Calculated properties

ωB97X-D3(BJ) run on gaseous BMe2(hfac)⁻, doublet, anion of: (hexafluoroacetylacetonato)dimethylborane finished: Hirshfeld charge on B = 0.14 e, Hirshfeld partial charge on each Me ligand = -0.19 e, total Hirshfeld charge on the hfac ligand = -0.76 e, Hirshfeld spin population ρ_spin(B) = 0.02, lowest Hirshfeld spin population among the CH3 ligands = 0.00, highest Hirshfeld spin density on any one methyl ligand = 0.01
ωB97X-D3(BJ) run on gaseous BBr3(NHMe2)⁺, doublet, cation of: tribromo(dimethylamine)boron finished: Hirshfeld charge on B = 0.08 e, algebraically smallest Hirshfeld charge of an individual bromine atom = 0.00 e, most positive stockholder (Hirshfeld) charge of any Br atom = 0.18 e, summed Hirshfeld atomic charges of the HNMe₂ ligand = 0.56 e, Hirshfeld spin population ρ_spin(B) = 0.02, lowest integrated spin density on a single Br atom (Hirshfeld partitioning) = 0.00